formula  space group  method  CIELAB lightness  redness (a*)  CIE 1976 b* coordinate  C*
Cu3AuAl2  C2/m  r2SCAN  84  1  3  3
tetragonal Rh-Ir compound RhIr  P4/mmm, No. 123  r2SCAN  91  -1  1  2
Nb2VRh  Ama2  r2SCAN  86  -2  4  5
monoclinic Hf-Ta-Sn compound HfTa2Sn  P2_1/m, No. 11  r2SCAN  77  0.00  4  4
La5Ni2Cu5  C2/m  r2SCAN  80  0.00  4  4
orthorhombic potassium barium indium arsenide K2BaInAs2  Pmc2_1, No. 26  r2SCAN+rVV10  62  0.00  0.00  0.00
monoclinic yttrium copper silicide Y3Cu4Si2  C2/m, No. 12  r2SCAN  79  -3  21  21
tetragonal La-Ag-Zn-Al compound LaAgZnAl2  I-4m2, No. 119  r2SCAN  78  -1  -2  2
orthorhombic niobium rhodium carbide Nb6RhC4  Cmcm, No. 63  r2SCAN  78  0.00  6  6
orthorhombic yttrium cobalt carbide YCoC2  Amm2, No. 38  r2SCAN  65  3  -6  7
orthorhombic Ca-Y-Pt compound Ca2YPt3  Cmmm, No. 65  r2SCAN  85  1  13  13
Sc6InAs2Se3  C2/m  r2SCAN  67  2  6  6